Computed values

## CO2 at bare θ-TaN(0001) with Ta termination, coverage 1.12 per nm², reacted: split into O (on Ta) and CO (on Ta), 1 C-O bond opened
vdW-DF2 results
remark: the same calculation in r2SCAN+rVV10 missed its lab check; the surface is metastable, as it has a lower form; other products may be lower
reactive adsorption energy from the gas (negative if exothermic): -4.74 eV

## V_Zn + 2H complex near the amorphous HfO2/amorphous InGaZn4O7 interface, in the amorphous InGaZn4O7, 2.2 Å away from interface 1
r2SCAN meta-GGA results
remark: one site in one model; the defect moves or rebonds away from this site; includes a wider rearrangement of the stack; the passivant doesn't stay bonded at the defect; not checked against measurements
binding energy (positive if bound) relative to 2 separate atoms of interstitial H 5.8 Å into the amorphous InGaZn4O7 (Fermi level at the VBM of amorphous InGaZn4O7): 1.65 eV

## BN (F-43m), recoiling N atom, bonded to 4 B, 184-atom cell at 0 K, kicked about 3° off [111], 68° from pointing at a bonded neighbour, on a line that passes 0.2 Å from the B atom 4.7 Å ahead, one trajectory after a recoil of 32.6 eV
r2SCAN meta-GGA results
remark: not checked against measurements
potential energy over the perfect crystal's (at the trajectory's highest frame): 25.33 eV

## zircon-type ZrSiO4, H_i-V_Zr, charge -1, atom: O with 1 H at 0.98 Å, 1 Si at 1.64 Å and 1 Zr at 2.31 Å, 1.0 Å from the defect
HSE06 ΔSCF on r2SCAN geometries results
remark: such values missed their lab check
core-level O 1s binding-energy shift (relative to the perfect crystal): 1.32 eV

## amorphous In2O3, O atom (neighbours In at 2.06 Å (which has 5 O), In at 2.15 Å (5 O), In at 2.20 Å (5 O), In at 2.33 Å (6 O)), defect-free, quenched sample 6, 1 eV broadening, energy scale calibrated to ZnO's measured peak
r2SCAN with half a core hole results
remark: such values missed their lab check; a learned potential made the glass
onset of the O K-edge absorption (where the cross-section reaches 0.25 Mb): 531.45 eV
centroid of the O K-edge absorption (over 528 to 548 eV): 538.48 eV
peak energy of the O K-edge absorption (1st of 2 peaks): 533.5 eV
peak energy of the O K-edge absorption (2nd of 2 peaks): 540.9 eV

## ZrSi2 (Cmcm), interstitial Re
PBEsol on r2SCAN geometries results
remark: not checked against measurements
solution energy (against bulk Re): 0.86 eV

## H2F3⁻ attack on cluster-modeled low-k organosilicate (Si(OSiH3)(CH3)2-OSiH3) in water with Si-O bond rupture, 3 extra explicit H2O, [etchant] = 1 M, associative pathway
ωB97M-V/SMD//B3LYP-D4 results
remark: this method missed its lab check; the change with temperature is unreliable; a lower path may exist
Gibbs energy barrier at 80 °C (largest rise from the reactants or any minimum reached first): 77.3 kJ/mol
log10 of the Eyring rate per bond in s⁻¹ (80 °C, 1 mol/L of etchant): 1.4

## gas-phase proton-transfer reaction InH2F + H2 → InH3 + HF
ωB97X-D3(BJ) results
In-F distance (reacting bond in the first reactant): 1.96 Å
In-F Mayer bond order (reacting bond in the first reactant): 0.80
Hirshfeld charge on the In in the first reactant: 0.63 e
H-H distance (reacting bond in the second reactant): 0.76 Å
H-H Mayer bond order (reacting bond in the second reactant): 1.00

## tetragonal SnO, H_i-K_Sn, net charge 0 e
r2SCAN meta-GGA results
remark: such values missed their lab check
initial-state O 1s binding-energy shift from the perfect crystal (one atom 5.6 Å from the defect's centre): -0.21 eV

## Si2CN4 (Aea2, No. 41), Na_Si defect
HSE06 hybrid DFT results
remark: a further charge may be stable
highest stable charge: 3 e
lowest stable charge: -3 e

## (2×1) Si(100) with F on every dimer atom, one each, etch step (*Si)SiF3 + Cl(g) → *Si• + SiClF3(g) (Cl• breaking the last Si-Si back bond; once the site has reacted with 2 F2), cell area 1.18 nm²
r2SCAN+rVV10 results
remark: not checked against measurements; its electronic state is in doubt
desorption energy of the gaseous product: 0.50 eV

## Si2N2O, recoiling Si atom, sinoite structure, axes c < b < a, bonded to 3 N and 1 O, 200-atom cell at 0 K
r2SCAN molecular dynamics results
remark: this method missed its lab check in oxides
mean threshold displacement energy (for any lasting damage, over 6 random directions): 46.5 eV
lowest threshold displacement energy (for any lasting damage, of 12 directions tried): 21.6 eV
mean threshold displacement energy (for a Frenkel pair, not necessarily of the struck atom, over 6 random directions): 53.0 eV
lowest threshold displacement energy (for a Frenkel pair, not necessarily of the struck atom, of 12 directions tried): 21.6 eV

## α-cristobalite SiO2(101) slab bearing 4.9 single silanols (≡Si-OH) per square nanometer of surface, band of the bend of OH bonded to Si (one mode per cell) at the reacting site after the step O-H* + Hf(OEt)4 → O-Hf(OEt)3* + EtOH, simulation cell of 1.6 nm²
DFT (PBEsol) results
remark: not checked against measurements; the product may have lower forms; rough, from few k-points
infrared intensity (per cell, summed over both in-plane directions): 7.5 km/mol

## Si0.5Ge0.5(100) with all dimers as OH–Si–Ge–H, alternating in orientation along the row, surface O atom (bonded to H, Si and Ge; 1.4 Å below the adsorbate-free surface's top heavy atom) beside intact adsorbed RuO4, at a coverage of 0.82/nm²
r2SCAN on r2SCAN+rVV10 geometries results
remark: one random arrangement of the alloy; at best metastable, as a reacted form is lower; a bond of the surface opens
Bader charge of O (ground state): -1.42 e
Bader charge of O (with the core hole, counting its charge): -0.92 e

## amorphous In-Ga-Zn oxide (In:Ga:Zn = 2:1:3), H atom (of a hydroxyl; nearest O at 1.015 and 1.52 Å; its O has Ga at 1.83 Å (which has 4 O), Zn at 2.11 Å (5 O), In at 2.47 Å (4 O)) at interstitial H (charge -1; as a hydroxyl; nearest metals Ga at 2.3 Å, Zn at 2.6 Å, Ga at 2.6 Å, In at 2.8 Å and In at 2.8 Å)
r2SCAN meta-GGA results
remark: such values missed their lab check, which had only other elements; a learned potential made the glass; metals trap two of the electrons, and in HSE06 such forms are almost never as stable as charge +1; includes a lasting rearrangement of the glass
quadrupole coupling C_Q of ²H: 0.156 MHz
field-gradient asymmetry η: 0.12

## CdSe (P63mc, No. 186), wurtzite phase, under uniaxial tensile stress in the [10-10] direction
r2SCAN meta-GGA results
distance between the Cd-Se neighbours that the load stretches most (at 0% tensile strain): 2.654 Å
distance between the Cd-Se neighbours that the load stretches most (at 1% tensile strain): 2.659 Å
distance between the Cd-Se neighbours that the load stretches most (at 2.5% tensile strain): 2.669 Å
distance between the Cd-Se neighbours that the load stretches most (at 5% tensile strain): 2.687 Å
distance between the Cd-Se neighbours that the load stretches most (at 7.5% tensile strain): 2.710 Å
distance between the Cd-Se neighbours that the load stretches most (at 10% tensile strain): 2.737 Å